otherwise adsorbate-free GaN(10-10) surface, reaction NH3(g) + C2H5* → NH2* + C2H6(g) (exchange with a surface group; the molecule's H atom bonds to the surface group's C atom, and the rest of the molecule stays on the surface) at a surface Ga atom, H on an adjacent N, 1.32 nm² surface cell | RPBE//r2SCAN+rVV10 (remark: not checked against measurements) | activation energy with respect to the adsorbed reactant 1.50 eV | E_TS relative to separated reactants 0.51 eV | reverse activation energy from the adsorbed products 0.36 eV
a-HfO2 surface, no adsorbates, etch step *HfBr3 + HBr(g) → *HfBr3-Br + H (on 1 O), where Br is shared with Hf and Hf (HBr splitting its H-Br bond; once the site has reacted with 3 HBr), 1.19 nm² supercell | ωB97M-V//r2SCAN+rVV10 (remark: not checked against measurements; a higher saddle may lie on the way; a lower path may exist; a surface atom is also pulled from its site; one patch of a glass that a learned potential made; the saddle covers only a later part of the step; the saddle may be that of another motion) | reaction barrier with respect to the path's starting point 0.00 eV | transition state energy with respect to the separated reactants -0.68 eV | E_a,overall (largest rise from any state to a later one) 0.00 eV
amorphous phase of MgAl2O4, reaction Al-O + HF → Al-F + H-O of one molecule with one Al-O bond, at one 1.76 Å bond between the attacked Al (bonded to 4 O) and the leaving O (bonded to 2 Al and 1 Mg, at 109° and 151° to the bond), selected for its low transition state | rev-vdW-DF2 on r2SCAN+rVV10 geometries (remark: barely checked against measurements; a learned potential made the glass; other bonds change too; probably about 0.2 eV too low, to judge by coupled cluster on molecules; the search is unsure in glasses with a metal; includes the molecule's move from another atom, where it may react more easily; the attacked bond doesn't fully break; a higher saddle may lie on the way) | E_act with respect to the molecule's most favorable state next to the bond 0.13 eV
otherwise H-passivated 3C-SiC(001)-2×1, reaction PH2* → PH* + H* (decomposition of an adsorbed fragment; the group's H moves to a surface Si atom that is bonded to its site) at the two atoms of one dimer (Si-PH2 and bare Si), 1.52 nm² supercell | RPBE//r2SCAN+rVV10 (remark: r2SCAN+rVV10 missed its lab check on barriers; the reference surface relaxed to a lower form) | activation energy 1.00 eV | reverse activation energy 1.24 eV
bare Co(0001), reaction Cu(acac)2 → Cu(acac)* + acac* (dissociative adsorption), 0.84 nm² cell | RPBE//r2SCAN+rVV10 (remark: r2SCAN+rVV10 missed its lab check on barriers; a barrierless path may exist; a higher saddle may lie on the way; crowded by its periodic images; the saddle covers only a later part of the step) | activation energy with respect to the adsorbed reactant 0.05 eV | E_TS relative to separated reactants 0.72 eV | E_a,overall (largest energy increase from any state to a later one) 0.72 eV
H-covered Si(001)-(2×1) with rebonded SB step edges, apart from the reacting sites, reaction SiH3Cl(g) → SiH2Cl* + H* (dissociative adsorption) at the two atoms of the upper terrace's last dimer (bare Si and bare Si), 4.73 nm² supercell | RPBE//r2SCAN+rVV10 (remark: r2SCAN+rVV10 missed its lab check on barriers) | activation energy with respect to the adsorbed reactant 0.18 eV | E_TS relative to separated reactants 0.38 eV | reverse activation energy 2.12 eV | E_a,overall (largest energy increase from any state to a later one) 0.38 eV
Ge(001)-(2×1), bare except at the reaction site, reaction GaCH3* → Ga* + CH3* (decomposition of an adsorbed fragment; the group's CH3 moves to a surface Ge atom that is two bonds from its site) bridging the two atoms of one dimer (Ge and Ge), 2.56 nm² supercell | RPBE//r2SCAN+rVV10 (remark: r2SCAN+rVV10 missed its lab check on barriers; the surface rearranged as it relaxed) | barrier height with respect to the start of the path 0.90 eV | reverse activation energy 1.47 eV
α-Al2O3(0001) bearing 15.3 bridging OH per nm² (hydroxylated), reaction O-H* + O-Ti(OH)3* → (O)2Ti(OH)2* + H2O (condensation; following O-H* + TiCl4 → O-TiCl3* + HCl and then O-TiCl3* + H2O → O-TiCl2(OH)* + HCl and then O-TiCl2(OH)* + H2O → O-TiCl(OH)2* + HCl and then O-TiCl(OH)2* + H2O → O-Ti(OH)3* + HCl; the grafted Ti is bonded to one O and two OH of the surface), cell area 1.37 nm² | rev-vdW-DF2//r2SCAN+rVV10 (remark: not checked against measurements) | activation energy 0.54 eV | reverse activation energy relative to the adsorbed products 0.38 eV | overall ΔE‡ including the desorption step (greatest rise from any state to any that follows it) 0.92 eV
Si0.5Ge0.5(100)-(2×1), with one Cl on each dimer atom, etch step (*Ge)2GeCl2 → the surface without it + GeCl2(g) (GeCl2 leaving; once the site has reacted with 1 HCl), at the Ge that starts bonded to Cl at 2.17, Cl at 2.18, Ge at 2.45 and Ge at 2.46 Å, whose 2.45 Å bond breaks, whose 2.46 Å bond breaks, 1.22 nm² cell | HSE06-D3(BJ)//r2SCAN+rVV10 with a ωB97M-V cluster correction (remark: r2SCAN+rVV10 missed its lab check on barriers; includes the strain of a crowded layer; one random arrangement of the alloy) | activation energy 1.77 eV | reverse energy barrier ΔE‡ relative to an intermediate 1.06 eV | effective activation energy E_a,eff (largest rise from any state to any subsequent state, desorption included) 2.10 eV
amorphous phase of Si2N2O, reaction Si-N + HCl → Si-Cl + H-N of one molecule with one Si-N bond, at the bond site of the lowest-energy saddle point identified | r2SCAN+rVV10 (remark: barely checked against measurements; a learned potential made the glass; probably about 0.2 eV too low, to judge by coupled cluster on molecules; the molecule may have easier ways to react; the attacked bond doesn't fully break) | E_act with respect to the molecule's most favorable state next to the bond 0.11 eV
clean SnO2(110) (rutile), ligand transfer O* + COF2 → O-COF* + F*, which hands F to a top Sn atom (originally bonded to 5 O), 1.29 nm² supercell | HSE06-D3(BJ)//r2SCAN+rVV10 (remark: not checked against measurements; a barrierless path may exist; a higher saddle may lie on the way; sensitive to the slab's thickness; the saddle covers only a later part of the step) | reaction barrier with respect to the adsorbed reactant 0.96 eV | transition state energy with respect to the separated reactants -0.67 eV
clean Ni(111), reaction NH3 → NH2* + H* (dissociative adsorption), 0.83 nm² supercell | rev-vdW-DF2//r2SCAN+rVV10 (remark: r2SCAN+rVV10 missed its lab check on barriers) | activation energy with respect to the adsorbed reactant 1.27 eV | E_TS relative to separated reactants 0.31 eV | reverse activation energy 1.17 eV
SiO2(101) surface in the α-cristobalite phase with a silanol number of 4.9 OH/nm² (single silanols), etch step (*CH2)Si(CH3)3 + H2O(g) → *CH3 + Si(CH3)3(OH)(g) (H2O breaking the last Si-C back bond), cell area 1.63 nm² | RPBE//r2SCAN+rVV10 (remark: r2SCAN+rVV10 missed its lab check on barriers) | reaction barrier measured from the adsorbed initial state 2.22 eV | TS energy relative to isolated reactants 1.97 eV | reverse activation energy relative to the adsorbed products 3.02 eV
LiF(100), ligand transfer F* + Ti(NMe2)4 → NMe2* + TiF(NMe2)3, which hands NMe2 to a top Li atom (originally bonded to 5 F), 1.18 nm² cell | r2SCAN+rVV10 (remark: this method missed its lab check on barriers; a higher saddle may lie on the way; a lower path may exist; crowded by its periodic images; the saddle may be that of another motion) | reaction barrier with respect to the adsorbed reactant 2.00 eV | transition state energy with respect to the separated reactants 1.41 eV | E_a,reverse relative to an intermediate 0.05 eV
β-Si3N4(0001) with 6.0 NH2 and 6.0 NH per nm², reaction N-Zr(C5H5)(NMe2)2* + NH3 + NH3 → N-Zr(C5H5)(NH2)(NMe2)* + HNMe2 + NH3 (co-reactant's ligand exchange; following N-H* + ZrCp(NMe2)3 → N-Zr(C5H5)(NMe2)2* + HNMe2; the grafted Zr is bonded to one NH of the surface), 1.50 nm² cell | HSE06-D3(BJ)//r2SCAN+rVV10 with a ωB97M-V cluster correction (remark: r2SCAN+rVV10 missed its lab check on barriers) | ΔE‡ relative to the adsorbed reactants 0.89 eV | TS energy relative to isolated reactants 0.22 eV | reverse activation energy relative to the adsorbed products 0.61 eV | overall ΔE‡ including the desorption step (greatest rise from any state to any that follows it) 0.89 eV
(100)-oriented β-ZrF4 surface, ligand transfer F* + In(CH3)3 → CH3* + InF(CH3)2, which hands CH3 to a top Zr atom (originally bonded to 6 F), 1.54 nm² supercell | HSE06-D3(BJ)//r2SCAN+rVV10 (remark: r2SCAN+rVV10 missed its lab check on barriers; a lower path may exist) | reaction barrier with respect to the adsorbed reactant 0.38 eV | transition state energy with respect to the separated reactants -0.70 eV | reverse activation energy from the adsorbed products 0.09 eV
clean Ir(111), reaction RuO4 → RuO3* + O* (dissociative adsorption), 1.02 nm² supercell | r2SCAN+rVV10 (remark: this method missed its lab check on barriers; a barrierless path may exist; a lower path may exist) | activation energy with respect to the adsorbed reactant 0.38 eV | E_TS relative to separated reactants -3.02 eV | reverse activation energy 0.45 eV
Ge(111)-2×2 with adatoms, otherwise clean, reaction Br* + H* → HBr(g) (recombinative desorption) at an adatom and the nearest rest atom (Ge-Br and Sn-H), 1.66 nm² supercell | r2SCAN+rVV10 (remark: this method missed its lab check on barriers) | activation energy 1.02 eV | reverse activation energy from the adsorbed products 0.07 eV | E_a,overall incl. desorption (largest energy increase from any state to a later one) 1.22 eV
AlN(0001) at 0.75 monolayer F coverage (per outermost Al atom), etch step *AlF + HF(g) → *AlF-F + H (on 1 N) (HF splitting its H-F bond), at a site with one Al that starts bonded to F at 1.67, N at 1.91, N at 1.93 and N at 1.93 Å, 1.00 nm² cell | r2SCAN+rVV10 (remark: not checked against measurements; a higher saddle may lie on the way; the polar slab has an unscreened field; the saddle covers only a later part of the step) | reaction barrier measured from the adsorbed initial state 1.21 eV | TS energy relative to isolated reactants -0.35 eV
otherwise hydrogen-covered InN(0001) surface, reaction CH3* + H* → CH4(g) (recombinative desorption) at two neighbouring top atoms (In-CH3 and In-H), 3/4 ML H, 1.30 nm² supercell | rev-vdW-DF2//r2SCAN+rVV10 (remark: r2SCAN+rVV10 missed its lab check on barriers) | activation energy 1.64 eV
clean Ta(110), reaction NH2* → NH* + H* (ligand's decomposition on a metal; following NH3 → NH2* + H), 1.23 nm² supercell | RPBE//r2SCAN+rVV10 (remark: not checked against measurements) | activation energy 0.21 eV | reverse activation energy 1.73 eV
C96H54 model of a-C:H at 36 at% H, reaction C-C + HBr → C-Br + H-C of one molecule with one C-C bond, at the bond site of the lowest-energy saddle point identified | r2SCAN+rVV10 (remark: barely checked against measurements; the glass is a bond-switching model; probably about 0.2 eV too low, to judge by coupled cluster on molecules; the molecule may have easier ways to react) | E_act with respect to the molecule's most favorable state next to the bond 0.75 eV
hydroxylated wurtzite ZnO(10-10), with 3.0 terminal OH, 3.0 bridging OH and 3.0 H2O per nm², etch step *Zn + *OH + HF(g) → *Zn-F + H2O(g) (HF turning OH into H2O), 1.34 nm² cell | HSE06-D3(BJ)//r2SCAN+rVV10 (remark: not checked against measurements) | reaction barrier measured from the adsorbed initial state 0.20 eV | TS energy relative to isolated reactants -0.60 eV | reverse activation energy relative to the adsorbed products 0.40 eV | effective activation energy E_a,eff (largest rise from any state to any subsequent state, desorption included) 0.70 eV
clean InAs(111)B-2×2, reaction SiH4(g) → SiH3* + H* (dissociative adsorption) at two atoms of one trimer (bare As and bare As), 1.92 nm² cell | r2SCAN+rVV10 (remark: this method missed its lab check on barriers) | activation energy with respect to the adsorbed reactant 1.92 eV | E_TS relative to separated reactants 1.64 eV | E_a,overall (largest energy increase from any state to a later one) 1.92 eV